Crystal; Symmetry; Case; Method; Remark; Result; expt.
Al₂RuCu; Fm3̄m, #225; in the Ti₂RuCu lattice; BEEF-vdW; -; "electronic density of states near the Fermi level (within about 0.2 eV) 0.460 states/eV per atom; average electron speed at the Fermi level 6.303 10⁵ m/s; direction-averaged ω_p 5.959 eV; directionally averaged resistivity–mean free path product 9.626 10⁻¹⁶ Ω m²"; -
Ta2CN; P3m1; -; DFT-PBEsol; -; "electronic density of states near the Fermi level (within about 0.2 eV) 0.587 states/eV per atom; average electron speed at the Fermi level 3.474 10⁵ m/s; direction-averaged ω_p 4.457 eV; intraband plasma frequency ω_p (E ∥ ab) 4.064 eV; Drude plasma energy ħω_p along the c axis 5.154 eV; directionally averaged resistivity–mean free path product 11.08 10⁻¹⁶ Ω m²"; -
ZrAuIn; P6₃/mmc, #194; -; DFT-PBEsol; -; "electronic density of states near the Fermi level (within about 0.2 eV) 0.367 states/eV per atom; E − E(F4̄3m) 52.44 meV/atom"; -
ZnScSe₂; R3̄m, #166; -; DFT (LDA); -; "electronic density of states near the Fermi level (within about 0.2 eV) 0.542 states/eV per atom; average electron speed at the Fermi level 3.366 10⁵ m/s"; -
Y₂RuP; Amm2, #38; -; HSEsol; -; "electronic density of states near the Fermi level (within about 0.2 eV) 0.411 states/eV per atom; average electron speed at the Fermi level 4.164 10⁵ m/s"; -
HfPdAl₂; P4/mmm, #123; -; DFT-PBEsol; -; "electronic density of states near the Fermi level (within about 0.2 eV) 0.414 states/eV per atom; average electron speed at the Fermi level 6.138 10⁵ m/s; modulus of rigidity (Hill average) 70.13 GPa; Young's modulus (Voigt–Reuss–Hill average) 179.9 GPa; elastic tensor component C11 216.8 GPa; elastic tensor component C12 110.4 GPa"; -
AgCu2InSe4; I-42m; on the lattice of AgCd2InSe4; vdW-DF3-opt2; -; electronic density of states near the Fermi level (within about 0.2 eV) 0.889 states/eV per atom; -
D022 TaAl₃; -; [100]–[001] shear strain: +2.25%; OFR2; -; "electronic density of states near the Fermi level (within about 0.2 eV) 0.160 states/eV per atom; average electron speed at the Fermi level 3.225 10⁵ m/s; E(ε) − E(0) 2.765 meV/atom; tangential stress 2.561 GPa"; -
Mg2Ag6B; Fm-3m; on the lattice of Mg2Pt6B; DFT-HSE06; -; electronic density of states near the Fermi level (within about 0.2 eV) 0.210 states/eV per atom; -
Ta₂W₂Mo; I4mm, #107; -; DFT-r2SCAN; -; "electronic density of states near the Fermi level (within about 0.2 eV) 0.493 states/eV per atom; direction-averaged ω_p 6.932 eV; intraband plasma frequency ω_p (E ∥ ab) 7.291 eV; Drude plasma energy ħω_p along the c axis 6.152 eV; directionally averaged resistivity–mean free path product 8.935 10⁻¹⁶ Ω m²; basal-plane ρλ 8.012 10⁻¹⁶ Ω m²"; -
Zr2Ni2Sn; Cmmm; +1.5% biaxial strain in the (010) plane, other dimensions held; DFT-HSE06; -; "electronic density of states near the Fermi level (within about 0.2 eV) 0.469 states/eV per atom; E(ε) − E(0) 7.215 meV/atom; mean in-plane stress (negative in compression) 4.165 GPa"; -
epsilon1-Cu₃Ge; Pmmn, #59; (010) in-plane biaxial strain of +1%; SCAN; -; electronic density of states near the Fermi level (within about 0.2 eV) 0.269 states/eV per atom; -
BaLa2Pt; R3m; on the lattice of BaLa2Co; BLYP; -; "electronic density of states near the Fermi level (within about 0.2 eV) 1.310 states/eV per atom; average electron speed at the Fermi level 2.060 10⁵ m/s"; -
MnGaGe; P4/nmm; -2.4% uniaxial strain along [100]; AM05; -; "electronic density of states near the Fermi level (within about 0.2 eV) 0.662 states/eV per atom; spin polarization near E_F -52.22 %; largest single-site spin moment (m_max) 1.733 μ_B; uniaxial stress (tension positive) -2.637 GPa"; unstrained MnGaGe (Cu2Sb type, P4/nmm): ordered moment 1.66 μB (for Mn, M(I) site)
TaMoCN; R3m, #160; -; r2SCAN+SOC; -; "electronic density of states near the Fermi level (within about 0.2 eV) 0.344 states/eV per atom; average electron speed at the Fermi level 5.740 10⁵ m/s"; -
MgHf3O4; Pm-3m; -; SCAN; -; electronic density of states near the Fermi level (within about 0.2 eV) 0.516 states/eV per atom; -
NbPtIr₄; F4̄3m, #216; -; AM05; -; electronic density of states near the Fermi level (within about 0.2 eV) 1.172 states/eV per atom; -
ordered Hf₀.₅Ti₀.₅MoSi₂; Pm, #6; -; r2SCAN+rVV10; -; electronic density of states near the Fermi level (within about 0.2 eV) 0.422 states/eV per atom; -
InCu₃O₂; R3̄m, #166; at a pressure of 5 GPa; DFT-PBEsol; -; "electronic density of states near the Fermi level (within about 0.2 eV) 0.113 states/eV per atom; direction-averaged ω_p 2.275 eV; intraband plasma frequency ω_p (E ∥ ab) 2.548 eV; Drude plasma energy ħω_p along the c axis 1.595 eV; directionally averaged resistivity–mean free path product 53.68 10⁻¹⁶ Ω m²; basal-plane ρλ 43.91 10⁻¹⁶ Ω m²"; -
Cu₂PS₄; I4̄2m, #121; -; DFT-HSE06; -; electronic density of states near the Fermi level (within about 0.2 eV) 0.738 states/eV per atom; -
TiMn₂Ga; Fm3̄m, #225; (001) in-plane biaxial strain of +2.4%; MGGAC; doubtful; "electronic density of states near the Fermi level (within about 0.2 eV) 0.704 states/eV per atom; average electron speed at the Fermi level 4.127 10⁵ m/s; spin polarization near E_F -34.05 %; largest single-site spin moment (m_max) 3.457 μ_B"; -
CaPtSi₃; I4mm, #107; -; DFT-HSE06; -; electronic density of states near the Fermi level (within about 0.2 eV) 0.246 states/eV per atom; -
Pt2Si; I4/mmm; +5.4% shear strain between [110] and [001]; MGGAC; -; "electronic density of states near the Fermi level (within about 0.2 eV) 0.238 states/eV per atom; average electron speed at the Fermi level 10.97 10⁵ m/s"; -
In₄N₃As; Pm, #6; in the In₄N₃P lattice; DFT-r2SCAN; -; electronic density of states near the Fermi level (within about 0.2 eV) 0.076 states/eV per atom; -